{"compound": "K2MgH4", "space_group": "I4/mmm", "system": "(001) surface, 13.4 Å film", "method": "LAK", "electron affinity [eV]": 0.5}
{"compound": "(100)-oriented Al2 Ga1 P1 Sb2 surface", "space_group": "Imm2, no. 44", "system": "10.5 Å thick", "method": "N12-SX", "electron affinity [eV]": 4.0}
{"compound": "(11-20)-oriented F6 Rb2 Rh1 surface", "space_group": "P-3m1, no. 164", "system": "5.9 Å thick", "method": "r2SCAN+D3(BJ)", "electron affinity [eV]": 5.4}
{"compound": "Ca1 Cl2 O2 Pb2", "system": "ultrathin sheet", "method": "DFT-LDA", "electron affinity [eV]": 3.5}
{"compound": "Ca2SnSe4", "space_group": "Pbam", "system": "(010) surface, 11.7 Å film", "method": "r²SCAN", "electron affinity [eV]": 4.5}
{"compound": "(100)-oriented Ca2 O3 Zn1 surface", "space_group": "Cmc21, no. 36", "system": "11.2 Å thick", "method": "HSE12s", "electron affinity [eV]": 1.0}
{"compound": "Se1 Te3 W2", "system": "Mo at the W position (next to 2 Se and 4 Te) in a sheet, substituted fraction x = 1/12", "method": "r²SCAN", "remark": "doubtful", "electron affinity [eV]": 3.9}
{"compound": "Hf1 Se4 Sn1", "space_group": "P21/m, no. 11", "system": "ultrathin sheet, thickness of 2 layers", "method": "DFT-LDA", "electron affinity [eV]": 5.5}
{"compound": "RbAuS2", "space_group": "Cmcm", "system": "(100) surface, 5.7 Å film", "method": "r²SCAN", "electron affinity [eV]": 2.9}
{"compound": "AsNbO4", "space_group": "P-1", "system": "sheet, 1 layer", "method": "HISS+SOC", "electron affinity [eV]": 2.8}
{"compound": "(100)-oriented Ag1 Al1 Cd2 S4 surface", "space_group": "I-42m, no. 121", "system": "8.6 Å thick", "method": "HSE", "electron affinity [eV]": 4.6}
{"compound": "Rb2MgHF3", "system": "(100) film, about 10 Å thick ({100} on the underlying tetragonal axes), with K for the outermost Rb", "method": "HSEsol", "electron affinity [eV]": 0.7}